Computed values

monoclinic In4CuCo2 [C2/m] by PBEsol (remark: without LO-TO splitting) → maximum zone-center phonon frequency (no LO-TO splitting) 239 1/cm
tetragonal ordered La3Ga0.75Al0.25 [P4/mmm] by PET-OMat-S (machine-learned potential) → bulk elastic modulus 37 GPa
orthorhombic molybdenum mononitride [Pnma], uniaxial strain ∥ [001]: -1.6% by r2SCAN → lattice parameter along the a axis 5.659 Å, lattice constant b 2.863 Å, unit-cell parameter c 4.941 Å, crystallographic density Dx 9.122 g/cm^3, average nearest-neighbour interatomic distance 2.149 Å, shortest bond length from Mo to its first coordination sphere 2.149 Å [measured: unstrained MoN (hexagonal): density 9.2 g/cm³ (298 K)]
trigonal Mo3NbCN3 [P3m1], under biaxial strain of +2.4% in the (0001) plane by MN12-L → electronic density of states near the Fermi level (within about 0.2 eV) 0.319 states/eV per atom
monoclinic Ni8Fe2Nb [C2/m] by HSE06 → electronic density of states near the Fermi level (within about 0.4 eV) 0.343 states/eV per atom, degree of spin polarisation around EF -12.64 %, maximum local spin moment 3.417 μB
monoclinic Bi6Ag2AuPd [P2] by r2SCAN → power reflection coefficient at 589 nm 68.50 %, refractive index at a wavelength of 589 nm 2.328, refractive index at a wavelength of 193 nm 0.801, 193 nm extinction coefficient 1.919
Cu2ZnSiS3Te [Amm2], Cm order with 42% unlike pairs by PET-OMat-S (machine-learned potential) → VRH shear modulus G 30.15 GPa, E_Hill 78.80 GPa, Γ-point frequency of the computational cell's topmost phonon branch 463.6 1/cm, E − E(Cm order, 50% unlike pairs) 9.397 meV atom⁻¹, VRH Poisson's ratio 0.307, longitudinal sound velocity vl (polycrystalline) 4.879 km s⁻¹
hexagonal Ga5NiLa3 [P-62m] by PET-OMat-S (machine-learned potential) → E_f -0.58 eV atom⁻¹
rhombohedral PtAgSr6 [R-3] by r2SCAN → theoretical VBM–CBM gap 0.00 eV
rhombohedral C5N4 [R3c] by DD-r2SCANH → theoretical VBM–CBM gap 10.09 eV
orthorhombic Cd2Zn2S2SeTe [Ama2] by PBEsol → atomic volume 24.8 Å^3/atom
orthorhombic iridium diboride [Pmmn], P = 20 GPa by r2SCAN → power reflection coefficient at 589 nm 56.92 %, refractive index at a wavelength of 589 nm 2.534, 589 nm extinction coefficient 3.322, refractive index at a wavelength of 193 nm 2.226, 193 nm extinction coefficient 1.758
LaZnGa [Imm2] by HSE06 (remark: doubtful: it includes the strain energy of another functional's geometry) → E_f -0.61 eV atom⁻¹
fluorite-type plumbic oxide by r2SCAN+D3(BJ) → E_f -0.93 eV atom⁻¹ [measured: PbO2 (tetragonal, P42/mnm): formation enthalpy -274.5 kJ/mol (298 K)]
Ba6Mn2N6O [R-3] by LDA (remark: doubtful: it includes the strain energy of another functional's geometry) → E_f -1.24 eV atom⁻¹
orthorhombic perovskite bismuth indate [Pna21], under biaxial strain of +2.25% in the (100) plane by PBEsol → photon energy at which the absorption coefficient reaches 10 μm⁻¹ 3.033 eV, power reflection coefficient at 589 nm 21.81 %, refractive index at a wavelength of 589 nm 2.753, 589 nm extinction coefficient 0.000, refractive index at a wavelength of 193 nm 1.925, 193 nm extinction coefficient 1.572
tetragonal FeRh5 [P4/mmm] by PBEsol → atomic volume 13.2 Å^3/atom
BaAu2 [Cmmm] by PBEsol → electronic density of states near the Fermi level (within about 0.4 eV) 0.392 states/eV per atom, VRH shear modulus G 18.75 GPa, E_Hill 50.35 GPa, VRH Poisson's ratio 0.343, longitudinal sound velocity vl (polycrystalline) 2.690 km s⁻¹, isotropic aggregate VS 1.316 km s⁻¹
trigonal GaB2NP2 [P3m1], fixed GaB2NAs2 cell by SevenNet-0 (machine-learned potential) → elastic modulus C44 32.88 GPa, VRH Poisson's ratio 0.219, longitudinal sound velocity vl (polycrystalline) 5.606 km s⁻¹, isotropic aggregate VS 3.363 km s⁻¹, elastic-constant Debye temperature TD 462.8 K
cubic CdNi4Y [F-43m] by r2SCAN → E_f -0.33 eV atom⁻¹
monoclinic Si2H7NS [Cc], +1.5% biaxial (001) strain at constant perpendicular cell length by HSE06 → theoretical smallest valence-to-conduction band gap at the same k-point 4.077 eV
tetragonal Pd12Mn3Nb [P4/mmm] by PBEsol → atomic volume 14.5 Å^3/atom
Pt4PdNi [Cmmm] by r2SCAN → crystallographic density Dx 17.51 g/cm^3, average nearest-neighbour interatomic distance 2.643 Å, lattice parameter along the a axis 2.719 Å, lattice constant b 14.10 Å, unit-cell parameter c 4.679 Å, mean distance between the platinum site and the 12 closest atoms 2.816 Å
trigonal ZnHg3Mg2S6 [P3m1], P = 2 GPa by HSE06 → volume change -3.046 %